Computed values

RPBE//rev-vdW-DF2 predicts that cyclo[CH2CH2CHCHCH] adsorbed on Mo(111) (remark: the same calculation in rev-vdW-DF2 missed its lab check) has an E_f (vs. CH₄(g), H₂(g)) of 5.31 eV.